Simulation summary

- nickel perchlorate (R-3, no. 148): r²SCAN+rVV10 mean Ni spin moment together with the spin it induces in its surroundings 2 μB
- CrO4W (Pc, no. 7): r²SCAN+U mean Cr spin moment together with the spin it induces in its surroundings 3 μB, mean W spin moment together with the spin it induces in its surroundings 1 μB
- EuNa2Sb2Zn (Pmc2_1, no. 26): r²SCAN+U mean Eu spin moment together with the spin it induces in its surroundings 6.98 μB
- Mo2NiPd6 (Fmmm, no. 69): DFT (r2SCAN) mean Ni spin moment together with the spin it induces in its surroundings 1.21 μB
- BaCu2O4Sr (P4/mmm, no. 123): DFT (r2SCAN) mean Cu spin moment together with the spin it induces in its surroundings 0.54 μB
- CoCrIr2 (Cmcm, no. 63): DFT (r2SCAN) mean Cr spin moment together with the spin it induces in its surroundings 2.05 μB, mean Co spin moment together with the spin it induces in its surroundings 2.4 μB
- cobalt hydrogencyanamide (Pnnm, no. 58): DFT (r2SCAN) mean Co spin moment together with the spin it induces in its surroundings 3 μB
- MoNiPt2 (I4/mmm, no. 139): DFT (r2SCAN) mean Mo spin moment together with the spin it induces in its surroundings 0.37 μB